DFT results

MACE-MPA-0 (machine-learned potential) run on HfV2C (space group Cmcm) finished: frequency of the lowest Γ-point optical mode (negative values denote imaginary frequencies) = 94.75 cm⁻¹
r2SCAN+D3(BJ) run on C14H10N2 (space group P21/c), at 0.5 GPa finished: frequency of the lowest Γ-point optical mode (negative values denote imaginary frequencies) = 58.49 cm⁻¹
DFT-LDA run on Al2GaZr (space group No. 123) finished: frequency of the lowest Γ-point optical mode (negative values denote imaginary frequencies) = 129.7 cm⁻¹
GGA-PBEsol run on Pt2NiAl4 (space group R-3m) finished: frequency of the lowest Γ-point optical mode (negative values denote imaginary frequencies) = 60.89 cm⁻¹
PET-OMat-S (machine-learned potential) run on CeRu2Sb2 (space group No. 139) finished: frequency of the lowest Γ-point optical mode (negative values denote imaginary frequencies) = 75.12 cm⁻¹
SevenNet-0 (machine-learned potential) run on F6TlU (space group No. 148) finished: frequency of the lowest Γ-point optical mode (negative values denote imaginary frequencies) = 24.95 cm⁻¹
MACE-MPA-0 (machine-learned potential) run on Cu3Ag2Zn (space group Cmmm) (remark: doubtful: it relaxed to a cell whose proportions differ from the given one's by over 8%) finished: frequency of the lowest Γ-point optical mode (negative values denote imaginary frequencies) = 60.06 cm⁻¹
PET-OMAD-S (machine-learned potential) run on Ti2Nb2CN (space group P3m1) finished: frequency of the lowest Γ-point optical mode (negative values denote imaginary frequencies) = 45.83 cm⁻¹